PBEsol on HSE06 geometries run on rutile SnO2 (space group P42/mnm), Cd on Sn's site, charge 0, spin 1, about D2h symmetry, nucleus: O with 2 Sn at 2.04 Å and 1 Cd at 2.12 Å, 3.02 Å from the atom with the most spin, mean of 2 alike finished: isotropic ¹⁷O HFCC = -16.3 MHz, anisotropic ¹⁷O hyperfine coupling constant b (A∥ = a + 2b) = -14.4 MHz, ¹⁷O quadrupolar coupling constant CQ = 7.76 MHz, spin density integrated over the atom's Voronoi cell = 0.184 electrons
r²SCAN on HSE06 geometries run on MgO (space group Fm-3m), F on O's site next to a vacancy of Mg, charge +1, spin 1, about Cs symmetry, nucleus: O with 5 Mg at 2.12 to 2.23 Å, with the most spin (remark: HSE06, which gave the structure, may spread the hole too far; in a test radical the isotropic part was over 25% off the all-electron value) finished: isotropic ¹⁷O HFCC = -38.1 MHz, anisotropic ¹⁷O hyperfine coupling constant b (A∥ = a + 2b) = -44.9 MHz